Computed values

HSEsol gives ScInGa2Al4O12 (space group P1) (remark: doubtful: it includes the strain energy of another functional's geometry) a mixing energy relative to InGaAl2O6 and ScGaAl2O6 in the Cm structure of 1.386 meV atom⁻¹.